Simulation summary

compound, space group, case, functional, remark, result
Li₄Al₃NbO₈, R3m, -, r²SCAN, -, heat of formation -2.9 eV/atom
Si₃Se, Cmcm, -, r2SCANh, -, cell volume per atom 23 Å³ per atom
ordered LiIn₁.₇₅Al₀.₂₅GeSb, R3m, -, r2SCAN+rVV10, -, heat of formation -0.3 eV/atom
Sr₄TiTa₃O₁₂, P4/mmm, -, r²SCAN, -, maximum local moment m_max 0.50 Bohr magnetons; magnetisation μ0M 0.00 T; magnitude of the spin polarisation P at the Fermi energy 0.00 %; energetic preference for ferromagnetism over the lowest-lying alternative ordering -20 meV per magnetic atom
Mn₃NbO₈, P1, -, HSE, -, heat of formation -2.0 eV/atom
BaCa₆Mg₃Sn₂Si₆O₂₄, P3̄, gap: G0W0, the Bethe-Salpeter equation (on r2SCAN's bands), -, lowest singlet exciton binding energy from the Bethe–Salpeter equation 0.880 eV; total oscillator strength density of the lowest-lying bright exciton 4.34 per nm³; oscillator strength of the first bright exciton along its strongest polarization direction 6.5 per nm³; ΔEST 1149.7 meV
HfZr, R-3m, (10-17) surface, r2SCAN+D4, -, work function 3.9 eV
Fe5Ni4Si18, I4/mmm, -, "r2SCAN, from the Fermi surface", -, mean plasma frequency 4.18 eV
Ba4PdAs2, Cc, -, Boltzmann equation in r2SCAN+rVV10, -, "Wigner coherence term as a fraction of the total lattice thermal conductivity at 300 K (r2SCAN, Boltzmann transport) 17.79 %; lattice thermal conductivity anisotropy ratio κ_max/κ_min at 300 K (BTE, r2SCAN) 1.11; κ_lat along the lowest-conductivity axis (T = 300 K, BTE, r²SCAN) 0.83 W/m·K; r2SCAN BTE mode-averaged phonon linewidth normalized by frequency at 300 K 2.45 %; lattice thermal conductivity (κxx + κyy + κzz)/3 at 300 K (r2SCAN, BTE) 0.87 W/m·K"
CdSn₁₂Te₁₀S₃, R3, -, r²SCAN, -, bulk modulus 28 GPa
InGa3O6, Cm, -, r²SCAN, without LO-TO splitting, ω_max(Γ) 769 cm-1
lithium vanadium disulfide, R3m, temperature: 300, Boltzmann equation in the hybrid HSE06, -, "avg. phonon linewidth/frequency (300 K, BTE, HSE06) 2.29 %; relative weight of the Wigner coherence term in κ_lat at 300 K (BTE with the HSE06 hybrid functional) 2.42 %"